DFT results

Formula  Symmetry  System  Theory  Remark  ΔHf [eV per atom]  lab value
monoclinic Sn2Ge2SeTe3  Cm, monoclinic  -  DFT-PBE  -  -0.21  -
BiSbSeTe2  R3m  sheet, 1 layer  DFT (LDA)  doubtful: it includes the strain energy of another functional's geometry  -0.17  -
triclinic Sn3GeS6Se2  P1, triclinic  -  DFT-r2SCAN  -  -0.41  -
rock-salt NbC  Fm-3m  -  DFT-PBE  -  -0.61  formation enthalpy = -140 kJ/mol (fcc metal sublattice, 298 K)